When Ni on a Si site at the Si-terminated NiSi2(111)/O-terminated α-quartz SiO2(0001) coincidence interface (SiO2 strained 2.4% and 2.4% to fit a 7:4 surface-cell match at 19.1°, antisite density one per 0.88 nm²) is calculated with RPBE (remark: not checked against measurements; an idealized interface, with no sites tried inside the SiO2; the partner has distorted), the impurity segregation energy at the most favourable site with respect to a substitutional lattice site in bulk NiSi2 (negative = exothermic) is 0.42 eV.
We ran GGA-PBEsol on Sb substituting for Si at the metastable form of the coincidence interface of Si-terminated NiSi2(111) with N-terminated TiN(111) (one solute per 0.88 nm² of interface, lattice-matched at 7:12 surface cells with a 10.9° twist, mismatch strain of -2.8% and -2.8% taken up by TiN) (remark: not checked against measurements; an idealized interface, with no sites tried inside the TiN; the clean interface may be only metastable) and found that its impurity segregation energy at the most favourable site with respect to a substitutional lattice site in bulk NiSi2 (negative = exothermic) is -1.23 eV.